First-principles data

Q: What does DFT-PBEsol give for BiSO [I4/mmm, #139]?
A: The ΔE<sub>f</sub> is -0.86 eV per atom.

Task: estimate the DFT (LDA) result for ZnCoY<sub>2</sub> [P4/mmm, #123] (remark: doubtful: it includes the strain energy of another functional's geometry).
Answer: ΔE<sub>f</sub> -0.26 eV per atom

Task: estimate the hybrid DFT (HSE06) result for WNi<sub>2</sub>Fe [P4/mmm, #123] (remark: doubtful: it includes the strain energy of another functional's geometry).
Answer: ΔE<sub>f</sub> 0.51 eV per atom

Task: estimate the DFT-PBEsol result for Co5CuAl6 [Cmmm].
Answer: ΔE<sub>f</sub> -0.54 eV per atom

Q: What does PET-MAD-S 1.6 (machine-learned potential) give for In<sub>6</sub>Ag<sub>3</sub>Sr<sub>2</sub> [P-62m, #189]?
A: The ΔE<sub>f</sub> is -0.35 eV per atom.

Q: What does hybrid DFT (HSE06) give for VCu3Ru5 [Imm2] (remark: doubtful: it includes the strain energy of another functional's geometry)?
A: The ΔE<sub>f</sub> is 0.11 eV per atom.

Q: What does hybrid DFT (HSE06) give for Y2Ag2Mg3 [C2/m]?
A: The ΔE<sub>f</sub> is -0.25 eV per atom.

Task: estimate the DFT (r2SCAN) result for CdZn<sub>2</sub>Mg<sub>3</sub>S<sub>3</sub>Se<sub>3</sub> [Cm, #8].
Answer: ΔE<sub>f</sub> -1.20 eV per atom

Task: estimate the DFT-PBEsol result for BaCuAgO2 [C2/c].
Answer: ΔE<sub>f</sub> -1.27 eV per atom

Q: What does hybrid DFT (HSE06) give for ZrSrSe<sub>3</sub> [Pnma, #62]?
A: The ΔE<sub>f</sub> is -1.81 eV per atom.

Task: estimate the vdW-DF-cx result for PbLi<sub>2</sub>K<sub>2</sub>O<sub>4</sub> [C2/m, #12] (remark: doubtful: it includes the strain energy of another functional's geometry).
Answer: ΔE<sub>f</sub> -1.67 eV per atom

Q: What does TM give for C14 Laves phase Cu<sub>3</sub>Mg<sub>2</sub>Si (remark: doubtful: it includes the strain energy of another functional's geometry)?
A: The ΔE<sub>f</sub> is -0.25 eV per atom.

Q: What does r2SCAN+D4 give for Mg2ZnCd2O5 [Cm] (remark: doubtful: it includes the strain energy of another functional's geometry)?
A: The ΔE<sub>f</sub> is -1.99 eV per atom.

Task: estimate the HSE06+D3(BJ) result for NbTe5 [Cmcm] (remark: doubtful: it includes the strain energy of another functional's geometry).
Answer: ΔE<sub>f</sub> -0.22 eV per atom

Task: estimate the DFT-PBEsol result for Rb<sub>2</sub>Sb<sub>2</sub>Al<sub>2</sub>O<sub>7</sub> [P-3m1, #164].
Answer: ΔE<sub>f</sub> -2.20 eV per atom

Task: estimate the rev-vdW-DF2 result for SnZnO<sub>3</sub> [R3m, #160].
Answer: ΔE<sub>f</sub> -1.55 eV per atom

Task: estimate the DFT-PBEsol result for Ga<sub>7</sub>N<sub>3</sub>As<sub>4</sub> [R3, #146].
Answer: ΔE<sub>f</sub> -0.26 eV per atom

Q: What does DFT (LDA) give for Cu<sub>4</sub>Ag<sub>5</sub> [Fmm2, #42] (remark: doubtful: it includes the strain energy of another functional's geometry)?
A: The ΔE<sub>f</sub> is 0.13 eV per atom.

Q: What does DFT-PBEsol give for Au<sub>2</sub>ScLuBa<sub>2</sub>Te<sub>6</sub> [C2/m, #12]?
A: The ΔE<sub>f</sub> is -1.16 eV per atom.

Task: estimate the DFT (r2SCAN) result for TiZrGe [Ima2, #46].
Answer: ΔE<sub>f</sub> -0.68 eV per atom

Task: estimate the PET-OMAD-S (machine-learned potential) result for NbSeTe [R3m, #160] (remark: doubtful: it includes the strain energy of another functional's geometry).
Answer: ΔE<sub>f</sub> -0.67 eV per atom

Task: estimate the hybrid DFT (HSE06) result for PbTe<sub>2</sub> [Pa-3, #205] (remark: doubtful: it includes the strain energy of another functional's geometry).
Answer: ΔE<sub>f</sub> -0.27 eV per atom

Task: estimate the DFT (r2SCAN) result for Al<sub>3</sub>Sc<sub>5</sub> [P4/mmm, #123].
Answer: ΔE<sub>f</sub> -0.38 eV per atom

Q: What does r2SCAN+D3(BJ) give for a free-standing 2D crystal of Sb<sub>3</sub>AsSe<sub>6</sub> [P2<sub>1</sub>/m, #11] (1 monolayer)?
A: The ΔE<sub>f</sub> is -0.14 eV per atom.